Calculations on MgBeZn2Te4 (space group Pm) with PET-MAD-S 1.6 (machine-learned potential) yield a volume of 28 Å³ per atom.
Calculations on the point defect V_Ge× (site 2 of 15) in ordered Sn0.0625Ge0.9375 (space group R3m) (supercell size: 48 atoms) with r2SCAN meta-GGA yield a mean outward shift of the defect site's first shell of neighbours of -0.323 Å and a largest shift of a host atom of 0.453 Å.
Calculations on Cs2AgAuCl2F4 (space group Fmmm) with r2SCAN meta-GGA yield a hole mass (harmonic mean over directions) of 0.370 m_e.
With r2SCAN meta-GGA, we obtain for the point defect v_Ir× in V3Ir (space group Fm-3m) (supercell size: 32 atoms) a density of states within about 0.4 eV of the Fermi level of 0.701 states/eV per atom.
Calculations on the point defect Be_Sn in stannite Cu2HgSnSe4 (space group I-42m) (substitution level 1/4) with r2SCANh (remark: doubtful) yield a net spin moment of the cell of 0.243 μB and a largest spin moment on one atom of 0.015 μB.
Calculations on a (10-10)-oriented Ba2PdSn6 surface (space group P-3m1) (5.9 Å thick film) with r2SCAN+SOC yield a work function of 3.2 eV.
With DFT (PBEsol), we obtain for the point defect Ni_Pd in PdCu4 (space group C2/m) (substitution level 1/6) a substitution energy of 0.4 eV.
Calculations on Mg2Cd3S4Te (space group R3m) with HISS yield a computed band gap of 1.6 eV.